{"formula": "reaction Ir(EtCp)* + O* → Ir(cyclo[C(CHCH3)CHCHCHCH])* + OH* on Ir(111)", "xc": "optB88-vdW//rev-vdW-DF2", "remark": "this method puts whole depositions too far uphill", "reaction energy (each species adsorbed separately) [eV]": 0.48}
{"formula": "Ge (germanium)", "case": "Si(Ge) defect, charge-neutral", "xc": "GGA-PBEsol", "distance from Si to Ge (the 4 nearest Ge) [Å]": 2.43}
{"formula": "AlMe2Cl adsorbed on W(110), with half a layer of O in threefold hollows (2×1)", "case": "not dissociated, surface concentration 0.88E14 cm-2", "xc": "rev-vdW-DF2", "remark": "at best metastable, as a reacted form is lower in r2SCAN+rVV10", "shortest bond from adsorbate Cl to surface W [Å]": 2.63}
{"formula": "diamond cubic Si", "sg": "Fd-3m", "case": "Al on Si's site next to Au on Si's site, charge -1, spin 1/2, about Cs symmetry", "xc": "HSE", "net spin on all the Al atoms [electrons]": 0.01, "net spin on all the Au atoms [electrons]": 0.17, "net spin on all the Si atoms [electrons]": 0.82}